Simulation summary

| Compound | Space group | Case | Method | Remark | Result |
|---|---|---|---|---|---|
| ZrV₂C₂ | R-3m | - | HSEsol | - | calculated bandgap 0.0 eV |
| ZnAl4Sb4S | R3m | - | r²SCAN+D3(BJ)-ATM | - | cell volume per atom 27 Å³ per atom |
| Ti₂Mo₂C₃N | Cmmm | - | BEEF-vdW | - | E_f -0.6 eV atom⁻¹ |
| NbWB | Cmcm | - | GGA-PBEsol | - | lowest zone-center optical phonon frequency (negative if imaginary) 148.6 1/cm; λe-ph 0.262; mean free path of electrons at 300 K 13.54 nm |
| SnSi₅C₆ | P3m1 | (0001) in-plane biaxial strain of -1.6% | r²SCAN | - | strain energy per atom 10.23 meV per atom; average in-plane normal stress (+ tensile, − compressive) -9.279 GPa |
| Ta4Cr3 | P6/mmm | +2.4% uniaxial strain along [0001] | HSE | - | lowest zone-center optical phonon frequency (negative if imaginary) 99.80 1/cm |
| K₂CaHfS₄ | P2/m | - | GGA-PBEsol | without LO-TO splitting | top zone-centre optical mode 310 1/cm |
| CsTlCu2Br2Cl2 | C2 | - | r²SCAN | - | cell volume per atom 33 Å³ per atom |
| RbH₂PO₃S | Cm | lattice fixed to that of KH₂PO₃S | GGA-PBEsol | - | calculated lowest direct band-gap energy E_dir 4.811 eV |
| CsRbH4P2 | Pm | - | r²SCAN | - | average P-site bond length (2 nearest neighbors) 1.427 angstrom |
| OsGa₃ | P4₂/mnm | (001) in-plane biaxial strain of -2.4% | r²SCAN | without LO-TO splitting | top zone-centre optical mode 346 1/cm |
| AlP₂ | P6/mmm | - | HISS | - | cell volume per atom 15 Å³ per atom |
| AuMgBi | F-43m | 3 GPa | PET-OMAD-S (machine-learned potential) | - | lowest zone-center optical phonon frequency (negative if imaginary) 116.5 1/cm |
| FeC2N2SeS | Cm | - | vdW-DF2 | not the ground state; doubtful: the cell isn't fully relaxed | magnetic moment per atom 0.6 Bohr magnetons per atom |
| NaCdPS₄ | I-4 | - | r²SCAN | without LO-TO splitting | top zone-centre optical mode 544 1/cm |
| GeSi₂ | Imma | -1% uniaxial deformation along [010] | GGA-PBEsol | without LO-TO splitting | top zone-centre optical mode 499 1/cm |